Calculated properties

* Co<sub>4</sub>K<sub>3</sub>As<sub>4</sub> in I-43m, double counting: fixed, bands: r2scan, kelvin: 600, wavelength: 5000: r2SCAN+DMFT at 600 K with no U on the anions and a fixed double counting PM-phase bandgap E<sub>g</sub> in the DMFT calculation of optical spectra 0.0 eV, DMFT reflectance at 5000 nm 75 %, α(5000 nm) from DMFT 17.5 per μm, ∫σ<sub>DMFT</sub>(ω)dω/∫σ<sub>band</sub>(ω)dω for ħω below 0.5 eV 103 %, DMFT solar absorptance of a flat surface 45 %, T<sub>vis</sub> of a 10 nm metal film from DMFT 41 %
* FeMnB<sub>6</sub> in P-6m2, double counting: fixed, bands: r2scan, kelvin: 600, wavelength: 5000: r2SCAN+DMFT at 600 K with a fixed double counting PM-phase bandgap E<sub>g</sub> in the DMFT calculation of optical spectra 0.0 eV, DMFT reflectance at 5000 nm 88 %, α(5000 nm) from DMFT 32.1 per μm, ∫σ<sub>DMFT</sub>(ω)dω/∫σ<sub>band</sub>(ω)dω for ħω below 0.5 eV 88 %, DMFT solar absorptance of a flat surface 46 %, T<sub>vis</sub> of a 10 nm metal film from DMFT 23 %
* LiFePtO4 in Imma, double counting: following, bands: pbesol, kelvin: 600, wavelength: 633: PBEsol+DMFT at 600 K with no U on the anions PM-phase bandgap E<sub>g</sub> in the DMFT calculation of optical spectra 0.9 eV, DMFT reflectance at 633 nm 18 %, α(633 nm) from DMFT 1.6 per μm, photon energy at which an insulator's DMFT absorption coefficient reaches 5 μm⁻¹ 2.6 eV, solar-weighted absorptance of the 200-nm-thick insulator film from dynamical mean-field theory 26 %
* MgV2N3 in R-3m, double counting: following, bands: r2scan, kelvin: 600, wavelength: 5000: r2SCAN+DMFT at 600 K with no U on the anions PM-phase bandgap E<sub>g</sub> in the DMFT calculation of optical spectra 0.0 eV, DMFT reflectance at 5000 nm 83 %, α(5000 nm) from DMFT 21.8 per μm, ∫σ<sub>DMFT</sub>(ω)dω/∫σ<sub>band</sub>(ω)dω for ħω below 0.5 eV 84 %, DMFT solar absorptance of a flat surface 60 %, T<sub>vis</sub> of a 10 nm metal film from DMFT 37 %